First-principles data

We ran PBE+D3(BJ) on hexagonal ordered W$_{0.5}$Mo$_{0.5}$O$_{2}$ in P-6m2 (+1% biaxial strain in the (0001) plane) and found that its cell volume per atom is 11.6 Å³/atom.